RPBE//r2SCAN+rVV10 gives the ligand transfer F* + AlH(CH3)2 → H* + AlF(CH3)2, which hands H to a top Hf atom (originally bonded to 6 F) on amorphous HfF4 (1.39 nm² cell) (remark: not checked against measurements; one site of one small amorphous model) a reactant adsorption energy before reaction (negative means binding) of -1.10 eV, an energy of reaction between the separated reactants and the separated products of 0.36 eV, an E(adsorbed products) − E(separated reactants) of -0.39 eV and a desorption energy of the gaseous reaction product of 0.76 eV.

ωB97M-V//r2SCAN+rVV10 gives the reaction Si-H* + SiH2(NEt2)2 → Si-SiH2(NEt2)* + HNEt2 (ligand exchange on a hydrogen-ended surface) on Si0.5Ge0.5(100)-(2×1):H surface (one H per dimer atom) (slab model with a 1.22 nm² lateral cell) (remark: not checked against measurements; one random arrangement of the alloy) a reactant adsorption energy (negative if bound) of -0.80 eV and an E(separated products) − E(separated reactants) of 0.09 eV.

rev-vdW-DF2//r2SCAN+rVV10 gives the etch step CHF3(g) → CF2 (near the surface, with no covalent bond to it) + F (on 2 Ga) + H (on 1 O) (CHF3 breaking its C-F bond) on clean β-Ga2O3(010) surface (simulation box with 1.37 nm² in-plane area) (remark: not checked against measurements; the surface is metastable, as it has a lower form) an E_ads of the reactant (negative if bound) of -0.51 eV and a reaction energy from separated reactants to product of -0.03 eV.

rev-vdW-DF2//r2SCAN+rVV10 predicts that the etch step CH3Cl(g) → CH3 (on 1 P) + Cl (on 1 In) (CH3Cl breaking its C-Cl bond) on clean InP(110) surface (periodic surface cell, 1.47 nm² in area) (remark: not checked against measurements) has a reactant adsorption energy before reaction (negative means binding) of -0.49 eV and a reaction energy from the separated reactants to the product of -1.64 eV.

HSE06-D3(BJ)//r2SCAN+rVV10 with a CCSD(T) cluster correction predicts that the etch step (*NH)Si(CH3)3 + HCl(g) → *NH2 + SiCl(CH3)3(g) (HCl breaking the last Si-N back bond) on α-cristobalite SiO2 cut along the (101) plane and hydroxylated to 4.9 Q³ Si–OH groups per nm² (simulation box with 1.63 nm² in-plane area) (remark: not checked against measurements; a proton is already shared or passed in the adsorbed state) has an E_ads of the reactant (negative if bound) of -0.76 eV.

r2SCAN+rVV10 gives the etch step (*N)2ZrF2 + HCl(g) → (*N)ZrClF2 + *NH (HCl breaking the Zr-N back bond; once the site has reacted with 1 HF; Zr in place of the reacting Si atom; the site also has a dative bond to *NH; the site also has a dative bond to *NH2) on β-Si3N4(0001) with NH2 and NH coverages of 6.0 and 6.0 nm⁻² (simulation box with 1.50 nm² in-plane area) (remark: not checked against measurements; a proton is already shared or passed in the adsorbed state) an E_ads of the reactant (negative if bound) of -1.21 eV.

HSE06-D3(BJ)//r2SCAN+rVV10 gives the reaction O-H* + AlCl3 → O-AlCl2* + HCl (first ligand exchange) on hydroxylated m-HfO2(001) (7.6 bridging OH nm⁻²) (slab model with a 1.06 nm² lateral cell) (remark: not checked against measurements) a reactant adsorption energy (negative if bound) of -3.10 eV, an E(separated products) − E(separated reactants) of -2.11 eV, a best-site reaction energy including product desorption, from separated reactants to separated products (best of the sites found) of -2.61 eV, a reaction energy excluding product desorption (separated reactants to adsorbed products) of -2.64 eV and an energy cost of desorbing the gaseous product from the surface of 0.52 eV.

r2SCAN+rVV10 predicts that the reaction In(CH3)3(g) → In(CH3)2* + CH3* (dissociative adsorption; In(CH3)2 goes to the P atom and CH3 to the Ga atom) at the two atoms of one dimer (bare Ga and bare P) on clean GaP(001)-2×4 with mixed dimers (2.36 nm² cell) (remark: not checked against measurements) has a reactant adsorption energy (negative if bound) of -0.96 eV.